First-principles data

LAK on r²SCAN geometries gives hexagonal SiC (4H, P6₃mc) with 1.0×10²¹ N atoms/cm³ occupying 2.08% of the Si positions (neutral dopants periodically arranged on hexagonal sites (4 C neighbors, symmetry 3m), undoped lattice constants from r2SCAN, SOC omitted) (remark: not checked against measurements; another form is close in energy, and other methods may prefer it) a share of the conduction band edge on N of 1.8 % and a spin splitting of the conduction band edge (minority minus majority) of 0.014 eV.
r2SCAN meta-GGA predicts that diamond-cubic Si (Fd-3m) with 3.12% of its atoms replaced by N (1.5×10²¹ cm⁻³) (neutral dopants in a periodic supercell, lattice constants fixed at the undoped r2SCAN values, 3m site symmetry, without SOC) (remark: not checked against measurements; another form is close in energy, and other methods may prefer it) has a share of the conduction band edge on N of 6.2 % and a spin splitting of the conduction band edge (minority minus majority) of -0.301 eV.
r2SCAN meta-GGA gives diamond (Fd-3m) with N on 1.56% of the C sites (2.8×10²¹ cm⁻³) (periodic array of neutral dopants, at the undoped r2SCAN lattice, site symmetry 3m, no spin-orbit coupling) (remark: not checked against measurements) a share of the conduction band edge on N of 5.0 % and a spin splitting of the conduction band edge (minority minus majority) of -0.245 eV.
LAK on r²SCAN geometries gives N-doped Si3Ge (P-4m2, 6.25% of Ge sites substituted, 7.5×10²⁰ cm⁻³) (ordered alloy, periodic array of neutral dopants, at the undoped r2SCAN lattice, site symmetry m, no spin-orbit coupling) (remark: not checked against measurements; another form is close in energy, and other methods may prefer it) a share of the conduction band edge on N of 3.2 % and a spin splitting of the conduction band edge (minority minus majority) of -0.173 eV.